| crystal | symmetry | case | theory | remark | conduction-band effective mass [m₀] |
|---|---|---|---|---|---|
| Ga4Se3S | Cm | two-dimensional crystal, 2 monolayers | rev-vdW-DF2 | - | 0.16 |
| AgBO2 | I-42d | - | DFT (PBEsol) | - | 0.48 |
| CsRbBr2F2 | I4mm | - | MS1 | - | 1.41 |
| ZrSn2S6 (zirconium tin sulfide) | P-31m | two-dimensional crystal, 1-layer slab | mTASK | - | 0.40 |
| NaAlPH | Cmc2_1 | - | DFT (PBEsol) | doubtful | 0.37 |
| CdHgZn3Se5 (cadmium mercury zinc selenide) | Imm2 | - | DFT (PBEsol) | - | 0.05 |
| WMoS2Se2 | Pmc2_1 | - | HSE12 | doubtful | 0.60 |
| Mg2CdZnO4 (magnesium cadmium zinc oxide) | I-42m | - | DFT (PBEsol) | - | 0.23 |